First-principles data

Within GGA-PBEsol, wurtzite aluminium nitride (#186) ([11̄00]–[0001] shear strain: +3.38%) is found to have an E(ε) − E(0) of 4.157 meV/atom and a shear stress of 3.767 GPa.
A nanosheet of BiSb₃Se₂Te₄ (-0.5% in-plane biaxial strain) was studied in PET-MAD-S 1.6+D3(BJ) (machine-learned potential), where its E(ε) − E(0) equals 0.371 meV/atom and its mean in-plane 2D stress (positive = tensile) equals -0.377 N/m.
MoW₂Si₆ (#21) (ε_biax = +1% in the (010) plane) was studied in GGA-PBEsol, where its E(ε) − E(0) equals 4.208 meV/atom and its average in-plane stress (tensile positive) equals 5.085 GPa.
Within PET-OMAD-S (machine-learned potential), CrB-type strontium monosilicide (#63) (+2.4% equibiaxial strain in (100), other strain components zero) is found to have an E(ε) − E(0) of 9.356 meV/atom and an average in-plane stress (tensile positive) of 2.149 GPa.
Within HSEsol, GeSiN₂O (#4) (ε_biax = +0.75% in the (100) plane) (remark: doubtful: it includes the strain energy of another functional's geometry) is found to have an E(ε) − E(0) of 4.295 meV/atom.
GdScO3 (Pnma) (-1.5% uniaxial strain along [100]) was studied in PET-OMat-S (machine-learned potential), where its E(ε) − E(0) equals 2.092 meV/atom and its tension-positive uniaxial stress equals -3.465 GPa.
Within MACE-MPA-0 (machine-learned potential), MgTiCo6C2 (P4/mmm) (-2% uniaxial strain along [100]) is found to have an E(ε) − E(0) of 4.238 meV/atom and a tension-positive uniaxial stress of -6.507 GPa.
Within PET-OMat-S (machine-learned potential), quartz (silicon(IV) oxide) (#152) (ε_biax = -3% in the (0001) plane) is found to have an E(ε) − E(0) of 7.265 meV/atom and an average in-plane stress (tensile positive) of -2.994 GPa.
Within GFN1-xTB (tight binding), NiCoSi₄ (#123) (ε_biax = +0.5% in the (001) plane) is found to have an E(ε) − E(0) of 0.239 meV/atom and an average in-plane stress (tensile positive) of 0.630 GPa.
PdNiGeSi (Pm) (+2.4% uniaxial strain along [100], other dimensions held) was studied in MACE-MPA-0 (machine-learned potential), where its E(ε) − E(0) equals 4.831 meV/atom and its tension-positive uniaxial stress equals 4.400 GPa.
Within GGA-PBEsol, PtCu3Al8 (C222) (-3% biaxial strain in the (100) plane) (remark: doubtful) is found to have an E(ε) − E(0) of 19.34 meV/atom.
Within PET-OMat-S+D3(BJ) (machine-learned potential), alpha-platinic oxide (#186) (ε_[11̄00] = -3%, uniaxial) is found to have an E(ε) − E(0) of 10.19 meV/atom and a tension-positive uniaxial stress of -8.878 GPa.
Cd2TeSe (P-4m2) (-3% biaxial strain in the (001) plane) was studied in PW91, where its E(ε) − E(0) equals 7.923 meV/atom and its average in-plane stress (tensile positive) equals -1.330 GPa.
Within GGA-PBE, ordered Ga₀.₈Al₀.₂As₀.₆Sb₀.₄ (#8) (+1.6% equibiaxial strain in (001), other strain components zero) is found to have an E(ε) − E(0) of 4.890 meV/atom and an average in-plane stress (tensile positive) of 1.932 GPa.
D022 vanadium trialuminide (ε_biax = +1.2% in the (001) plane) was studied in PET-MAD-S 1.6 (machine-learned potential), where its E(ε) − E(0) equals 4.271 meV/atom and its average in-plane stress (tensile positive) equals 3.908 GPa.
ordered W₀.₅Mo₀.₅O₃ (#99) (ε_biax = -1.6% in the (001) plane) was studied in GGA-PBEsol, where its E(ε) − E(0) equals 9.706 meV/atom and its average in-plane stress (tensile positive) equals -6.639 GPa.